DFT results

HSE06 predicts that Sr₆Cu₃P₅ [P4₂mc] has a calculated minimum direct band gap of 1.85 eV and a calculated band gap including spin-orbit coupling of 1.78 eV. r2SCAN+rVV10 gives Sr₂Bi₂Te₅ [P-3m1] a calculated minimum direct band gap of 0.86 eV and a calculated band gap including spin-orbit coupling of 0.00 eV. HSE06 predicts that AcAuSbH [P3m1] has a calculated minimum direct band gap of 1.22 eV, a calculated band gap including spin-orbit coupling of 0.21 eV and a calculated minimum vertical band gap in the presence of SOC of 1.05 eV. GW (G0W0@r2SCAN) predicts that sodium orthostannate [P-1] has a calculated minimum direct band gap of 4.90 eV, a Z factor at the valence band edge of 0.75, a Z factor at the conduction band edge of 0.84, a calculated band gap including spin-orbit coupling of 4.90 eV and a calculated minimum vertical band gap in the presence of SOC of 4.90 eV. r2SCAN+rVV10 gives KI₂ [C2/m] a calculated minimum direct band gap of 1.98 eV and a calculated band gap including spin-orbit coupling of 1.79 eV. r2SCAN+rVV10 gives Ba3In2Se6 [C2/c] a calculated minimum direct band gap of 2.35 eV. HSE06 gives Li₂InGaS₄ [I-4] a calculated minimum direct band gap of 3.68 eV and a calculated band gap including spin-orbit coupling of 3.67 eV. HSE06 predicts that Ta₂MoO₆ [P4₂/mnm] has a calculated minimum direct band gap of 1.25 eV. HSE06 predicts that BaMgBiI [R-3m] has a calculated minimum direct band gap of 1.74 eV, a calculated band gap including spin-orbit coupling of 1.14 eV and a calculated minimum vertical band gap in the presence of SOC of 1.16 eV. HSE06 predicts that C₆HF₃N₄ [P2₁2₁2₁] has a calculated minimum direct band gap of 4.45 eV and a calculated band gap including spin-orbit coupling of 4.43 eV. HSE06 gives Ca₃SiP₄ [Pnma] a calculated minimum direct band gap of 1.92 eV and a calculated band gap including spin-orbit coupling of 1.92 eV. HSE06 predicts that CsMnRuCl₆ [P312] has a calculated minimum direct band gap of 2.04 eV. HSE06 gives NaGeO(AsO₄) [C2/c] a calculated minimum direct band gap of 4.39 eV and a calculated band gap including spin-orbit coupling of 4.35 eV. HSE06 predicts that NaCaF₄ [C2/m] has a calculated minimum direct band gap of 2.69 eV. r2SCAN+rVV10 gives C₁₄H₁₉NO₃S [P-1] a calculated minimum direct band gap of 4.09 eV. HSE06 gives stannite Ag₂ZnSnTe₄ a calculated minimum direct band gap of 0.42 eV, a calculated band gap including spin-orbit coupling of 0.17 eV and a calculated minimum vertical band gap in the presence of SOC of 0.17 eV.